DFT results

- CuAu-type AgInS₂: DFT-PBEsol (remark: doubtful: the gap is so narrow that the bands may be crossed or inverted) theoretical direct band gap 0.112 eV; vs measured: AgInS2 (chalcopyrite, I-42d): band gap 1.87 eV (direct)
- Cu2VTeS3 [Cm], +1.5% biaxial strain in the (001) plane: vdW-DF-cx theoretical band-gap energy 0.00 eV
- HfZrW₂Ge₂ [I4mm, #107]: hybrid DFT (HSE06) near-Fermi-level density of states (DOS, window half-width ≈ 0.2 eV) 0.324 states/eV per atom, stiffness matrix element C11 203.7 GPa, stiffness matrix element C12 205.8 GPa, stiffness matrix element C13 124.0 GPa, stiffness matrix element C33 358.8 GPa, stiffness matrix element C44 77.56 GPa
- Cd₃Mg₂SeTe₄ [I-4m2, #119], under 2 GPa: DFT-PBEsol (remark: doubtful) static dielectric constant κ 9.7